amorphous Si3N4 with surface densities of 4.3 NH2 and 4.3 NH per nm², reaction N-H* + Ru(EtCp)2 → N-Ru(EtCp)* + EtCpH (Ru(EtCp)2 = bis(ethylcyclopentadienyl)ruthenium) at a full inhibitor layer of butylamine (bound by BuNH2 → C4H11N*; 1.7 per nm²), less one molecule per cell,, simulation cell cross-section 1.16 nm² by r²SCAN+rVV10 (remark: an unconfirmed saddle; one patch of a glass that a learned potential made; the slab has a lower form) -> Bader net atomic charge of the reacting N at the saddle point -1.60 e, Bader net atomic charge of the reacting H at the saddle point 0.33 e, Bader net atomic charge of the reacting Ru at the saddle point 0.83 e, Bader net atomic charge of the reacting C at the saddle point -0.17 e